crystal  space group  system  method  remark  formation energy from the elements [eV atom⁻¹]  observed
Fe4N  P-43m, #215  -  PBE  doubtful: it includes the strain energy of another functional's geometry  0.4  formation enthalpy = -11.1 kJ/mol (cubic, 298 K)
Pb2SnTe4  Ama2, #40  -  PBE  -  -0.2  -
Sb4Se3S3  -  nanosheet  r2SCAN+rVV10  doubtful: it includes the strain energy of another functional's geometry  -0.2  -
Cr8Ni12B6Sn3  Fm-3m, #225  -  PBE  -  -0.1  -
Na2KInF6  Fm-3m, #225  -  PET-MAD-S 1.6 (machine-learned potential)  -  -2.7  -
hexagonal WO3  P6/mmm  -  PBEsol  -  -2.2  WO3 (distorted ReO3 type): formation enthalpy = -200 kcal/mol (298 K)
CuAu-ordered Ga2SbAs  -  -  SevenNet-l3i5 (machine-learned potential)  -  -0.2  -
InGaAlN3  P3m1  -  PBEsol  -  -0.6  -
Hf3ZrTiN5  Imm2, #44  -  r2SCAN  doubtful: it includes the strain energy of another functional's geometry  -2.0  -
Sn2Pb2SeTe3  Pm  -  rev-vdW-DF2  -  -0.3  -
Ru2NiAg  R-3m, #166  -  revTPSS  doubtful: it includes the strain energy of another functional's geometry  0.4  -
NdLiOS  P4/nmm, #129  -  MACE-MPA-0 (machine-learned potential)  -  -2.5  -
GaSc5N6  P-3m1, #164  -  LDA  -  -2.0  -
Sm6Co2Sn  Immm, #71  -  PBE  -  -0.3  -
AlB5N6  Amm2, #38  -  PBE+D3(BJ)  -  -1.0  -
CuZnTlSb2  Pmmm, #47  -  r2SCAN  doubtful: it includes the strain energy of another functional's geometry  0.2  -